Simulation summary

| crystal | symmetry | case | theory | remark | result | measured |
|---|---|---|---|---|---|---|
| (110) surface of α-PbO2-type (Pbcn) TiO2 | - | with water at a chemical potential of -1.0 eV from a free molecule's energy at 0 K, lowest termination found | r2SCAN+rVV10 | this method missed its lab check | surface energy 0.86 J/m² | - |
| cubic yttrium oxide | Ia-3 | Co_{Y}, charge +2, spin 3, on the Y site with 6 O at a mean 2.28 Å, about C1 symmetry, nucleus: O with 1 Co at 1.85 Å and 3 Y at 2.41 to 2.48 Å, 1.85 Å from the atom with the most spin | PBEsol on HSE06 geometries | a lower, rearranged state exists | ¹⁷O Fermi contact term -10.8 MHz; ¹⁷O anisotropic HFCC A_aniso (A∥ = A_iso + 2A_aniso) -1.96 MHz; ¹⁷O CQ -2.26 MHz; site spin magnetisation (Voronoi-cell integration) 0.412 electrons | - |
| the aqueous cleavage of the Si-O bond of Si(OH)2F-OSi(OH)3 (a cluster model of SiO2) by H2F3⁻ | - | 3 further explicit waters, etchant at 1 mol/L, associative path | LC-ωPBE-D3(BJ)/SMD//B3LYP-D4 | this method missed its lab check | ΔGRC relative to isolated reactants (T = 25 °C) 1.0 kJ/mol | - |
| germanium | - | Ni_{Ge}, in its lowest form at each charge | DFT (r2SCAN) | the spin is unsure | (0/1−) acceptor level above the valence band 0.17 eV; shift per unit pressure of the (0/-1) defect level measured from the valence band edge, ET − EV -2 meV/GPa; pressure coefficient of the energy separation from the (0/-1) level up to the CBM 49 meV/GPa | Ge (Fd-3m): defect level above the valence band = 0.23 eV (for Ni, acceptor, lower level) |
| one B atom on suspended monolayer h-BN containing a six-atom single-ring pore edged by 6 atoms, each terminated with one H | - | at the transition state for passing through | RPBE-D3(0) on r2SCAN+rVV10 geometries | bonds of the sheet break open; changing places with one of the sheet's atoms may be far easier | total magnetic moment 1 μB | - |
| zinc oxide | - | nearest-neighbor Ag_{Zn}–N_{O} pair, charge +2, spin 1, about Cs symmetry, nucleus: O with 4 Zn at 1.91 to 2.06 Å, 4.68 Å from the atom with the most spin | r2SCAN on HSE06 geometries | in a test radical the isotropic part was over 25% off the all-electron value | ¹⁷O Fermi contact term 3.05 MHz; ¹⁷O anisotropic HFCC A_aniso (A∥ = A_iso + 2A_aniso) 0.82 MHz | - |
| aluminum arsenide | - | Mn_{Al}, in its lowest form at each charge | hybrid DFT (HSE06) | not checked against measurements | lowest principal value of the force dipole tensor at defect charge q = +1, Fermi level at the top of the valence band (positive when it dilates the crystal) -0.5 eV; middle principal elastic dipole moment at charge +1, Fermi level at VBM (sign convention: positive expands the crystal) -0.5 eV; highest principal component of the elastic dipole tensor, P_max (charge state +1, Fermi level at the valence band maximum, positive for expansion of the host) 6.4 eV | - |
| gallium phosphide | F-43m | Ga-site In in the core of the 90° Ga-core Shockley partial, Burgers vector 1/6⟨112⟩, line along ⟨110⟩, glide plane (111), core structure: glide set, with the double-period reconstruction, one defect per 15.4 Å of line | DFT (r2SCAN) | this method missed its lab check in Si | binding energy to the dislocation (positive = attractive) at a Fermi level 0.45 eV above the VBM 0.34 eV; binding energy to the dislocation (positive = attractive) at a Fermi level 1.27 eV above the VBM 0.32 eV | - |
| Be-doped rock-salt SrO (1 Be replacing Sr in 16 formula units) | - | stress-free, space group R3m, pseudocubic axes a ≤ b ≤ c | DFT (LDA) | the same calculation in r2SCAN+rVV10 missed its lab check | soft-mode frequency (E ∥ a) 218 cm^-1; soft-mode frequency along the b axis 218 cm^-1; wavenumber of the soft transverse optical phonon polarised along c 218 cm^-1; soft-mode fraction of the ionic dielectric tensor component ε_ion,aa 0.33; b-axis soft-mode contribution normalized to the b-axis ionic dielectric constant 0.33; relative contribution of the soft mode to the lattice dielectric constant along c 0.33 | - |
| HZO | Pc | nearest-neighbor Sr_{Hf}–Sr_{Hf} pair, polar orthorhombic phase, Hf and Zr in alternate (001) planes, charge -1, spin 1/2, about C1 symmetry, nucleus: Hf with 7 O at 2.04 to 2.28 Å, 3.11 Å from the atom with the most spin | PBEsol on HSE06 geometries | this charge is never the stable one | site spin magnetisation (Voronoi-cell integration) -0.004 electrons | - |
| indium- and phosphorus-doped TiO2 anatase (1 In and 1 P in place of titanium in 16 formula units) | - | lowest arrangement found, stress-free, space group Pm, the ideal anatase cell's axes a ≤ b | DFT (LDA) | not checked against measurements | length of lattice vector a 3.689 Å; unit-cell dimension b 3.789 Å; lattice parameter c 9.666 Å; volume per formula unit 33.78 Å^3; greatest deviation of any interaxial angle from 90° 0.1 deg | - |
| Hf-doped MgZnO2 (Pmc2₁), 6.25% Hf_Zn, 1.3×10²¹ cm⁻³ | - | ordered alloy, periodic array of neutral dopants, at the undoped r2SCAN lattice, no spin-orbit coupling | TASK on r2SCAN geometries | not checked against measurements | valence-band shift ΔEv relative to the undoped crystal, aligned at the host cores -0.066 eV; unfolded spectral weight of the valence band maximum 82 %; Hf character at the top of the valence band 0.1 % | - |
| (101) surface of α-cristobalite SiO2 with a single-silanol density of 4.9 nm⁻² | - | Sb atom (in C2H7NSSb; bonded to N and S, and to O of the surface) of the adsorbed product of the step O-Sb(NMe2)2* + H2S → O-Sb(NMe2)(SH)* + HNMe2 (earlier: Sb(NMe2)3 binds at O-H and loses NMe2 as HNMe2), coverage 0.61 per nm² | r2SCAN+rVV10 | the product may have lower forms | bonded Sb–N distance 2.07 Å; bonded Sb–S distance 2.44 Å; r(Sb_ads–O_surf) 1.97 Å; height z (z = 0 at the top heavy atom of the adsorbate-free surface) 1.4 Å | - |
| insertion SiH2Cl2(g) + SiHCl(g) → SiH2ClSiHCl2(g) | - | - | transition-state theory with Eckart tunneling on CCSD(T)//ωB97X-D3(BJ) | the same calculation in ωB97M-V missed its lab check on rates; overstated, as the saddle lies below the reactants; may be far slower at low pressure | log10 k_HPL at 100 °C (k in cm³/molecule/s) -15.9; log10 k_HPL at 200 °C (k in cm³/molecule/s) -15.5; log10 k_HPL at 300 °C (k in cm³/molecule/s) -15.3; log10 k_HPL at 400 °C (k in cm³/molecule/s) -15.1 | - |
| gallium nitride | - | nearest-neighbor P_{N}–Va_{N} pair, net spin 1 μB at charge 0 and 0 μB at charge -1 | hybrid DFT (HSE06) | such values missed their lab check | luminescence band width at 0 K for capture of a hole by the defect with charge -1 0.39 eV | - |
| 4H-silicon carbide | - | nearest-neighbor As_{Si}–Va_{Si} pair, on the hexagonal site of Si and the quasi-cubic site of Si, net spin 1 μB at charge -2 and 0 μB at charge -3, in a metastable form at charge -2 | DD-r2SCAN | - | offset ΔQ of the potential energy curve minima for charge states -2 and -3 0.75 amu^½ Å; maximum ionic displacement between the -2 and -3 charge states 0.07 Å | - |
| Pd2Si | P-62m | dissolved Os, rich limits set by the pure elements or spontaneous vacancies, ignoring other compounds | RPBE on r2SCAN geometries | not checked against measurements; this route is in doubt | Q_int (equilibrium, Pd-rich, from the most stable site) 2.29 eV; Q_int (equilibrium, Si-rich, from the most stable site) 3.28 eV | - |
| Al2O3 on Ge(001) | - | O atom (bonded to 1 Ge at 1.84 Å and 2 Al at 1.85 to 1.92 Å; 1.8 Å from the defect's centre; 1.5 Å into the amorphous Al2O3 from the interface) at a Ge dangling bond (backed by three Ge) (charge +1; 0.3 Å into the Ge from the interface) in a stack | PBEsol ΔSCF on HSE06 geometries | atoms' shifts narrowly missed their lab check; one small model of the interface; includes a wider rearrangement of the stack; a final state kept from drawing electrons into an empty level | core-level shift (CLS) of O 1s from its mean binding energy inside the pristine (defect-free) amorphous Al2O3 0.02 eV; initial-state O 1s CLS vs. the mean line of the defect-free a-Al2O3 interior 1.11 eV; final-state relaxation component of the oxygen 1s photoemission shift from the average line inside the amorphous Al2O3 before the defect is introduced -1.09 eV | - |
| O_i in amorphous InGaZnO4 | - | at a site where it rests at charge 0 as a peroxide ion, with O bonded to Ga at 2.00 Å, Zn at 2.28 Å, and O bonded to Ga at 1.93 Å, Zn at 2.14 Å, In at 2.43 Å, Fermi level at the conduction band minimum, against ½O2 | HISS | a learned potential made the glass; not checked against measurements, and a related check on crystals missed; a single hole may be bound too weakly; one site in one model | E^f (q = -1) -0.48 eV | - |
| gas-phase fragmentation of PCl2(NiPr2) into separated NiPr2⁺ (isomerized) and PCl2⁻ ions by inelastic electron scattering | - | - | B2GP-PLYP-D3(BJ)//ωB97X-D3(BJ) | not checked against measurements | thermochemical reaction threshold ΔE(0 K) 6.16 eV | - |
| bare θ-TaN(0001), ending in Ta | - | C atom (in C2H5O; bonded to 2 H, O and C) of reacted EtOH (split into C2H5O (on Ta) and H (on Ta)), coverage 1.12 per nm² | PBEsol ΔSCF on r2SCAN+rVV10 geometries | its lab check passed, but had no case like this; the surface is metastable, as it has a lower form; other products may be lower | C 1s core-level binding energy relative to EF (calibrated against one experimental peak) 286.45 eV | - |
| reaction Rh(hfac)(CO)2* → Rh(CO)2* + hfac* on Rh(111) precovered with 0.6 hfac per nm² | - | 1.57 nm² cell, hfac: hexafluoroacetylacetonate | RPBE//rev-vdW-DF2 | the saddle is mainly another motion than the bond's breaking | forward barrier Ea,fwd, referenced to the adsorbed reactant 0.88 eV; transition-state level on the energy profile, with the gas-phase reactant as zero 0.93 eV; TS energy shift, covered minus clean surface, gas-referenced 0.46 eV | - |
| surface reaction WO2Cl2_ad → WOCl2_ad + O_ad on Si-terminated WSi2(112) (tetragonal phase) in the presence of 8.0 coadsorbed Cl per nm² | - | 1.24 nm² cell | rev-vdW-DF2 | the layer has a lower arrangement that the search missed; the surface itself rearranges; the layer rearranges into a higher form than its reference, and a lower one may exist; may include a further rebuilding of the surface | dTS(W-O), breaking bond 2.67 Å; transition-state imaginary-mode wavenumber with immobile slab atoms, sign dropped 204 cm^-1; q_Bader(ads) at the TS -3.15 e; ΔZPE‡ (forward) -0.02 eV | - |
| trinickel silicide | Pm-3m | phosphorus trapped by the silicon vacancy, P next to 12 Ni, including the vacancy's formation, P taken from P2 gas, removed Si referred to the pure element | DFT (r2SCAN) | not checked against measurements | solution energy E_sol excluding zero-point energy -0.31 eV; ZPE-corrected solution energy -0.30 eV | - |